Simulation summary

## CrSiTe3 (chromium silicon telluride) in R-3, (0001) face, terminated by 3 Te over Si, from the bulk band edges
HSE06 results
ionization potential: 5.43 eV

## Ca3Mo2O7 (100) surface in Cc, terminated by O over Ca, from the bulk band edges
HSE06 results
ionization potential: 2.95 eV

## GaMoO4 (100) surface in I41md, terminated by O over GaMoO2, from the bulk band edges
r²SCAN+U results
ionization potential: 6.93 eV

## Ta4Rh5Sb5 (312) surface in I-4, terminated by Sb (out of RhSb) over Ta2Rh3Sb (out of Ta4Rh4Sb4) and RhSb, from the bulk band edges
HSE06 results
ionization potential: 4.89 eV

## Cu2(AsO4)Cl (100) surface in P21/m, terminated by half a plane of Cu over Cl, from the bulk band edges
r2SCAN results
ionization potential: 6.53 eV

## BaNd2PtO5 (100) surface in P4/mbm, terminated by Nd over 2 O, from the bulk band edges
HSE06 results
remark: 4f levels left out
ionization potential: 4.06 eV

## Na3NbS4 (100) surface in Fdd2, terminated by half a plane of S over S, S, NaS, Na, NaNb, NaNb, Na, NaS, S, S, S, 2 S, S, Na, Nb, Na4S2, Nb, Na, S, 2 S, S, S, S, NaS, Na, NaNb, NaNb, Na, NaS, S, S, S, 2 S and S, from the bulk band edges
HSE06 results
ionization potential: 6.95 eV

## La3NS3 (001) surface in Pnma, terminated by half a plane of S over S, from the bulk band edges
r2SCAN results
ionization potential: 5.57 eV

## bodieite (Bi2(SO4)(TeO3)2), (310) face, terminated by Bi over BiO, from the bulk band edges
HSE06 results
ionization potential: 6.98 eV

## K2RuCl6 (potassium hexachlororuthenate(IV)) in C2/m, (001) face, terminated by KCl2 over Cl, from the bulk band edges
HSE06 results
ionization potential: 6.88 eV

## BaB2O4 in R-3c, (10-110) surface, ending in O over BO, from the bulk band edges
HSE06 results
ionization potential: 7.23 eV

## Ba2NH (barium nitride hydride) in R-3m, (10-11) face, terminated by half a plane of H over Ba, from the bulk band edges
r2SCAN results
ionization potential: 2.11 eV

## Sr4CaO5 (310) surface in I4/m, terminated by Sr4CaO5 over Sr4CaO5, from the bulk band edges
r2SCAN results
ionization potential: 4.02 eV

## La3Au3Sb4 (211) surface in I-43d, terminated by Sb over La, from the bulk band edges
HSE06 results
ionization potential: 4.27 eV

## Mn2GaCr3Se8 (11-20) surface in R-3m, terminated by half a plane of Se over half a plane of Cr, half a plane of Se and Mn2GaCrSe4, from the bulk band edges
r2SCAN results
ionization potential: 5.93 eV

## Ru2Si3 in Pbcn, (110) surface, ending in Si over Si and 2 Ru, from the bulk band edges
r2SCAN results
ionization potential: 4.87 eV